When CuMgV2O7 (Cc) is calculated with r²SCAN+U, the largest site-resolved magnetic moment is 0.67 μ_B, the magnetic polarization J is 0.00 T and the lowest energy among non-FM spin configurations, referenced to FM is -5 meV per magnetic atom.

We ran r²SCAN+U on orthorhombic SrV2O5 (Pmmn) and found that its largest site-resolved magnetic moment is 0.71 μ_B, its magnetic polarization J is 0.00 T and its lowest energy among non-FM spin configurations, referenced to FM is -16 meV per magnetic atom.